Calculated properties

| Compound | System | Theory | Remark | ¹⁷O quadrupolar coupling constant C_Q [MHz] |
|---|---|---|---|---|
| amorphous form of InGaZnO4 | O atom (bonded to 2 Ga and 1 Zn; to 2 Ga and 2 Zn without the defect; 3.36 Å from the defect) at interstitial H (charge +1; as a hydroxyl; nearest metals Ga at 2.4 Å, Ga at 2.7 Å, Zn at 2.7 Å, Ga at 2.8 Å and Ga at 3.2 Å) | HSE06 on r²SCAN geometries | such values missed their lab check; a learned potential made the glass; includes a lasting rearrangement of the glass | -2.69 |